First-principles data

Q: What does r2SCAN on HSE06 geometries give for beryllium replacing aluminum in alpha-alumina (R-3c) (charge 0, spin 1/2, about C1 symmetry, nucleus: Al with 6 O at 1.85 to 1.96 Å, 1.9 Å from the atom with the most spin)?
A: The e²qQ/h of ²⁷Al is -2.14 MHz and the integrated spin magnetization in the atom's Voronoi volume is -0.005 electrons.

Task: estimate the PBEsol on HSE06 geometries result for iridium replacing aluminum in wurtzite aluminum nitride (charge -1, spin 3/2, about C3v symmetry, nucleus: Al with 4 N at 1.89 Å, 5.12 Å from the atom with the most spin).
Answer: e²qQ/h of ²⁷Al 0.80 MHz and integrated spin magnetization in the atom's Voronoi volume 0.004 electrons